DFT (PBE) run on Hf5NbC6 [C2/m], +2.4% biaxial strain in the (001) plane, other dimensions held finished: electronic density of states near the Fermi level (within about 0.4 eV) = 0.195 states/eV per atom, total energy per atom referenced to zero strain = 25.98 meV per atom, average in-plane stress (tensile positive) = 13.48 GPa
DFT-LDA run on SnGeGaSb3Te8 [Pm], +2.4% uniaxial strain along [010] finished: electronic density of states near the Fermi level (within about 0.4 eV) = 0.426 states/eV per atom, uniaxial normal stress (compression negative) = 1.026 GPa
DFT (PBEsol) run on Cr₃WO₈ [Pm] finished: electronic density of states near the Fermi level (within about 0.4 eV) = 0.333 states/eV per atom, spin polarisation of the electronic states near the Fermi level = 76.39 %, maximum atom-resolved spin moment = 2.574 Bohr magnetons
revPBE run on W₄Ta₂CN₅ [P3m1] finished: electronic density of states near the Fermi level (within about 0.4 eV) = 0.360 states/eV per atom
revTPSS run on Ti₂NbHfO₈ [Pmmm] (remark: doubtful: the cells may be in different spin or electronic states, so their differences needn't come from the stated change) finished: electronic density of states near the Fermi level (within about 0.4 eV) = 0.470 states/eV per atom
r2SCAN meta-GGA run on FeCr₂O₄ (iron(II) chromite) [Fd3̄m] finished: electronic density of states near the Fermi level (within about 0.4 eV) = 0.387 states/eV per atom, spin polarisation of the electronic states near the Fermi level = 99.42 %, maximum atom-resolved spin moment = 3.261 Bohr magnetons
DFT-LDA run on B5AlN3Sb3 [Pm] finished: electronic density of states near the Fermi level (within about 0.4 eV) = 0.263 states/eV per atom
DFT (PBE) run on Ta₁₁MgSi₈ [P4/m] finished: electronic density of states near the Fermi level (within about 0.4 eV) = 0.374 states/eV per atom